Mg2ZnO3, (001) film, film thickness ~13 Å, {100}-oriented with respect to the parent cubic axes, Cu in place of the outermost Zn | LDA | density of states within about 0.2 eV of the Fermi level: 0.402 states/eV per atom
Sc3SiN, (100) film, about 9 Å thick (on the ordered crystal's own axes) | MS0 | density of states within about 0.2 eV of the Fermi level: 0.780 states/eV per atom
ScPd2Cu, (100) film, ~10 Å thick ({110} of the parent tetragonal lattice), outermost Cu replaced by Au | r2SCAN | density of states within about 0.2 eV of the Fermi level: 0.411 states/eV per atom
Sc5Co2In4 (Pbam), (100) surface, 3.7 Å film | r2SCAN | density of states within about 0.2 eV of the Fermi level: 0.782 states/eV per atom | spin polarisation near the Fermi level: 33.12 % | largest spin moment on one atom: 0.883 μB
AgZnTe2, (110) film, thickness ≈ 9 Å, Se substituted for the outermost Te | PBEsol (remark: doubtful: the cells may differ in a second way, such as a distortion that only some of them made, so their differences needn't come from the stated change) | density of states within about 0.2 eV of the Fermi level: 0.568 states/eV per atom
NbRhPt3, (001) film, ~8 Å thick ({110} of the parent tetragonal lattice), outermost Nb replaced by Ta | HSEsol | density of states within about 0.2 eV of the Fermi level: 0.504 states/eV per atom
MgPdF4, (010) film, about 13 Å thick ({110} on the underlying tetragonal axes), with Cl for the outermost F | HSE06 | density of states within about 0.2 eV of the Fermi level: 0.248 states/eV per atom
Mg6Sn5Bi(001) slab (Immm), 14.5 Å thin film | r2SCAN+D3(BJ) (remark: doubtful: the cells may differ in a second way, such as a distortion that only some of them made, so their differences needn't come from the stated change) | density of states within about 0.2 eV of the Fermi level: 0.393 states/eV per atom
CaY2Ru (P4/mmm), (110) surface, 7.2 Å film | rev-vdW-DF2 | density of states within about 0.2 eV of the Fermi level: 1.156 states/eV per atom
Hf2O (Pnnm) | N12-SX | density of states within about 0.2 eV of the Fermi level: 0.170 states/eV per atom
Zr4AuGa(101) slab (P4/mcc), 6.3 Å thin film | r2SCAN+SOC | density of states within about 0.2 eV of the Fermi level: 1.155 states/eV per atom
NaCl-type ScSe(110) slab, 9.5 Å thin film | HSE06 | density of states within about 0.2 eV of the Fermi level: 0.462 states/eV per atom
Y2Zr2N3(001) slab (C2/m), 5.5 Å thin film | LDA (VWN) | density of states within about 0.2 eV of the Fermi level: 1.006 states/eV per atom
Y2SnC (P63/mmc), (10-10) surface, 6.2 Å film | PBEsol | density of states within about 0.2 eV of the Fermi level: 0.814 states/eV per atom
HoRh2B2C (I4/mmm), (100) surface, 3.7 Å film | r2SCAN (remark: not the ground state; doubtful) | density of states within about 0.2 eV of the Fermi level: 0.744 states/eV per atom
Fe4Co4PtNi (Amm2) | PBEsol | density of states within about 0.2 eV of the Fermi level: 1.067 states/eV per atom | spin polarisation near the Fermi level: -41.92 % | shear modulus (Hill average): 87.62 GPa | Young's modulus (Hill average): 230.0 GPa | largest spin moment on one atom: 2.686 μB | Poisson's ratio (Hill average): 0.312
TiMo4(0001) slab (R-3m), 13.6 Å thin film | LDA | density of states within about 0.2 eV of the Fermi level: 0.676 states/eV per atom
ε-Cu3Sn(001) slab (Pmmn), 9.6 Å thin film | HSE06 | density of states within about 0.2 eV of the Fermi level: 0.269 states/eV per atom
Y2Rh2Zn (C2/c), (010) surface, 8.0 Å film | PBEsol | density of states within about 0.2 eV of the Fermi level: 0.598 states/eV per atom
YPtP (P-6m2) | r2SCAN | density of states within about 0.2 eV of the Fermi level: 0.360 states/eV per atom | mean Fermi velocity: 5.590 10⁵ m/s
CrPd8(100) slab (I4/mmm), 4.1 Å thin film | HSE06 (remark: not the ground state) | density of states within about 0.2 eV of the Fermi level: 0.576 states/eV per atom | spin polarisation near the Fermi level: 56.63 % | largest spin moment on one atom: 3.532 μB
Sc3RuPt2, (10-10) film, film thickness ~12 Å, {211}-oriented with respect to the parent cubic axes, Ir in place of the outermost Pt | rVV10 (remark: doubtful) | density of states within about 0.2 eV of the Fermi level: 0.629 states/eV per atom
ScAlGe(100) slab (P4/nmm), 15.4 Å thin film | r2SCAN+SOC | density of states within about 0.2 eV of the Fermi level: 0.519 states/eV per atom
MoPt (P4/mmm) | BEEF-vdW | density of states within about 0.2 eV of the Fermi level: 0.937 states/eV per atom | mean Fermi velocity: 4.228 10⁵ m/s